Simulation summary

| Formula | Space group | System | Theory | Result |
|---|---|---|---|---|
| LaYCu2In6 | Amm2 | - | HSE06 | density of states within about 0.2 eV of the Fermi energy 0.202 states/eV per atom |
| Ti2N | R-3m | on the lattice of Mo2N | r2SCAN | density of states within about 0.2 eV of the Fermi energy 0.946 states/eV per atom; ⟨vF⟩ 2.608 10⁵ m/s; directionally averaged bare plasma frequency 4.312 eV; intraband plasma energy for polarisation parallel to the basal plane 4.128 eV; free-carrier plasma energy in the c direction 4.660 eV; bulk resistivity × MFP, directional mean 8.209 10⁻¹⁶ Ω m² |
| Ru2Pt3Ag | P4/mmm | on the lattice of Ru2Ni3Ag | vdW-DF2 | density of states within about 0.2 eV of the Fermi energy 1.067 states/eV per atom |
| tetragonal YAsTe | P4/nmm, tetragonal | at 1.5 GPa | HSE06 | density of states within about 0.2 eV of the Fermi energy 0.259 states/eV per atom |